First-principles data

| formula | symmetry | functional | result | experiment |
|---|---|---|---|---|
| Rb$_{2}$Zn$_{2}$Si$_{8}$O$_{19}$ | C2, No. 5 | r2SCAN | volume 13.8 Å³/atom | - |
| Ca$_{2}$MnPt$_{3}$Si$_{4}$ | P$\bar{4}$m2, No. 115 | r2SCAN | volume 17.3 Å³/atom | - |
| CaNiO$_{3}$ | P6$_{3}$/mmc, No. 194 | r2SCAN+U shifted to the HSE06 gap | onset of direct absorption at 1 per μm 3.30 eV; theoretical onset above band gap 0.45 eV; onset of direct absorption at 10 per μm 3.52 eV; direct absorption at 589 nm 0.00 per μm; efficiency of an ideal solar cell 0.5 μm thick by direct absorption 1.9 % | - |
| C$_{14}$H$_{8}$N$_{2}$ | P2$_{1}$/c, No. 14 | r2SCAN+rVV10 shifted to the HSE06 gap | onset of direct absorption at 1 per μm 3.44 eV; theoretical onset above band gap 0.08 eV; onset of direct absorption at 10 per μm 3.50 eV; direct absorption at 589 nm 0.00 per μm; efficiency of an ideal solar cell 0.5 μm thick by direct absorption 1.5 % | - |
| Rb$_{3}$Sr$_{2}$NpO$_{6}$ | C2/m, No. 12 | r2SCAN | magnetic moment 0.17 μB/atom | - |
| NbV$_{3}$Ga$_{2}$C$_{2}$ | P3m1, No. 156 | r2SCAN | states at the Fermi level 0.58 per eV per atom | - |
| ZrNi2ZnAl4 | I4/mmm | r2SCAN | mean interband ε2 from 800 to 2500 nm 28 | - |
| Y$_{3}$Zn$_{2}$Al$_{4}$ | C2/m, No. 12 | r2SCAN | states at the Fermi level 0.51 per eV per atom | - |
| Tm$_{4}$Si$_{2}$O$_{7}$S$_{3}$ | I4$_{1}$/amd, No. 141 | r2SCAN | electrons per atom (filled shells, Tm 5d) 1.4; band centre from the valence band top (filled shells, Tm 5d) -4.15 eV; electrons per atom (filled shells, Si 3p) 0.9; band centre from the valence band top (filled shells, Si 3p) -6.56 eV; electrons per atom (filled shells, O 2p) 5.0; band centre from the valence band top (filled shells, O 2p) -4.93 eV | - |
| Sr$_{4}$FeRuO$_{8}$ | Cmmm, No. 65 | r2SCAN+U | magnetic moment 0.00 μB/atom | - |
| Zr$_{6}$FeSe$_{2}$ | P$\bar{6}$2m, No. 189 | r2SCAN | mean Bader charge (Zr) 0.86 e; mean Bader charge (Fe) -1.89 e; mean Bader charge (Se) -1.63 e | - |
| N$_{3}$S$_{4}$O$_{2}$F | P2$_{1}$/c, No. 14 | r2SCAN+rVV10 | mean Bader basin volume (N) 16.1 Å³; mean Bader basin volume (S) 14.8 Å³; mean Bader basin volume (O) 17.0 Å³; mean Bader basin volume (F) 14.8 Å³ | - |
| Ba2InZrO6 | P4/mmm | r2SCAN | formation energy -2.80 eV/atom | - |
| Pr$_{3}$Pt$_{2}$ | R$\bar{3}$, No. 148 | r2SCAN | formation energy -0.99 eV/atom | - |
| HfNbSi2 | Pmc21 | r2SCAN | plasma frequency 3.96 eV; rms Fermi velocity 4.77 ×10⁵ m/s; resistivity times mean free path 16.3 ×10⁻¹⁶ Ω m²; lowest plasma frequency 3.54 eV; highest plasma frequency 4.56 eV; resistivity times mean free path along best axis 11.8 ×10⁻¹⁶ Ω m² | - |
| Fr2SrNb2O7 | C2/m | r2SCAN shifted to the HSE06 gap | refractive index at long wavelengths 2.06; electronic permittivity 4.23; refractive index at 589 nm 2.11; birefringence at long wavelengths 0.075; birefringence at 589 nm 0.079; Abbe number 26 | - |
| hafnium(IV) oxide (HfO$_{2}$) | C2/m, No. 12 | r2SCAN | theoretical least direct gap 5.48 eV; theoretical band gap with spin-orbit coupling 5.05 eV | HfO2 (amorphous): band gap 5.7 eV (electron energy loss spectroscopy); HfO2 (phase not stated): smallest direct gap 5.9 eV |
| pentafluorophosphorane (PF$_{5}$) | P6$_{3}$/mmc, No. 194 | r2SCAN+rVV10 | theoretical band gap 8.51 eV | - |
| Pd9AgZn2 | P4/mmm | r2SCAN | absorption of a small sphere in water (400 to 700 nm) 19 μm²/μm³; absorption of a small sphere in water (700 to 1350 nm) 4.2 μm²/μm³ | - |
| BaAg6Se4 | P-6m2 | r2SCAN | reflectance (450 nm) 33 %; reflectance (550 nm) 33 %; reflectance (633 nm) 30 %; reflectance (650 nm) 29 % | - |
| Ca$_{2}$InGa$_{3}$Al$_{4}$ | P$\bar{4}$m2, No. 115 | r2SCAN | nearest neighbours (Ga–Al) 2.47 Å; nearest neighbours (In–Al) 2.69 Å; nearest neighbours (Ca–Al) 3.33 Å | - |
| Sc2Co3Pt | P63/mmc | r2SCAN + spin-orbit coupling | magnetic anisotropy constant 2.34 MJ/m³; magnetic anisotropy energy 0.43 meV per magnetic atom; magnetic anisotropy field 13 T; magnetic hardness parameter 3.72; bound on the energy product 42 kJ/m³; spin magnetisation 0.46 T | - |
| Co$_{3}$(P$_{2}$O$_{7}$)$_{2}$ | P$\bar{1}$, No. 2 | HSE06 | theoretical least direct gap 1.86 eV | - |
| La$_{2}$CeYN$_{4}$ | P2/m, No. 10 | r2SCAN | nearest neighbours (Ce–N) 2.47 Å; nearest neighbours (Y–N) 2.48 Å; nearest neighbours (La–N) 2.63 Å | - |